Compound & Space group & Case & Theory & Remark & Result \\
\hline
Fe$_{4}$Sb$_{2}$Zr$_{3}$ & P$\bar{6}$2m & +3% strain applied along the [11$\bar{2}$0] axis & PBEsol & doubtful: the average over energy may be far from the value at the Fermi level itself, and can even change the other way & density of states within about 0.2 eV of the Fermi level 0.811 states/eV per atom \\
NiAs-type PdSb & - & +3% isotropic strain within the (10$\bar{1}$0) plane & revTPSS & - & density of states within about 0.2 eV of the Fermi level 0.456 states/eV per atom; mean in-plane stress, positive in tension 3.239 GPa \\